r2SCAN+rVV10 predicts that C₁₃H₁₂BrCl₂NO₅ (No. 2) has a Bader volume averaged over C sites of 8.9 Å3, a Bader volume averaged over H sites of 6.2 Å3, a Bader volume averaged over O sites of 14.9 Å3, a Bader volume averaged over N sites of 10.7 Å3, a Bader volume averaged over Br sites of 33.6 Å3 and a Bader volume averaged over Cl sites of 28.4 Å3.
r2SCAN gives CsEuTe₃O₈ (No. 2) a Bader volume averaged over Cs sites of 37.0 Å3, a Bader volume averaged over Eu sites of 15.6 Å3, a Bader volume averaged over Te sites of 17.6 Å3 and a Bader volume averaged over O sites of 16.3 Å3.
r2SCAN gives BaPtGe₂ (No. 63) a Bader volume averaged over Ba sites of 25.4 Å3, a Bader volume averaged over Pt sites of 24.8 Å3 and a Bader volume averaged over Ge sites of 21.7 Å3.
r2SCAN+rVV10 predicts that KNaSe (No. 62) has a Bader volume averaged over K sites of 22.6 Å3, a Bader volume averaged over Na sites of 10.3 Å3 and a Bader volume averaged over Se sites of 49.3 Å3.
r2SCAN predicts that Y2NCl3 (Pbcn) has a Bader volume averaged over Y sites of 14.3 Å3, a Bader volume averaged over N sites of 17.1 Å3 and a Bader volume averaged over Cl sites of 28.5 Å3.
r2SCAN gives Zn2SnO4 (P4122) a Bader volume averaged over Zn sites of 9.9 Å3, a Bader volume averaged over Sn sites of 9.8 Å3 and a Bader volume averaged over O sites of 12.8 Å3.
r2SCAN predicts that SrY₅ (No. 8) has a Bader volume averaged over Sr sites of 25.0 Å3 and a Bader volume averaged over Y sites of 38.1 Å3.
r2SCAN gives Ba₂LaBiO₆ (No. 148) a Bader volume averaged over Ba sites of 24.4 Å3, a Bader volume averaged over La sites of 17.8 Å3, a Bader volume averaged over Bi sites of 12.4 Å3 and a Bader volume averaged over O sites of 15.3 Å3.
r2SCAN+rVV10 gives Rb₂TeSe₂ (No. 44) a Bader volume averaged over Rb sites of 28.2 Å3, a Bader volume averaged over Te sites of 33.8 Å3 and a Bader volume averaged over Se sites of 37.8 Å3.
r2SCAN+U gives SrVSi₂O₇ (No. 63) a Bader volume averaged over Sr sites of 16.4 Å3, a Bader volume averaged over V sites of 8.1 Å3, a Bader volume averaged over Si sites of 2.7 Å3 and a Bader volume averaged over O sites of 15.2 Å3.
r2SCAN+rVV10 predicts that KNI (No. 14) has a Bader volume averaged over K sites of 22.8 Å3, a Bader volume averaged over N sites of 18.3 Å3 and a Bader volume averaged over I sites of 62.5 Å3.
r2SCAN predicts that Ta₂VRh (No. 40) has a Bader volume averaged over Ta sites of 15.6 Å3, a Bader volume averaged over V sites of 11.3 Å3 and a Bader volume averaged over Rh sites of 20.7 Å3.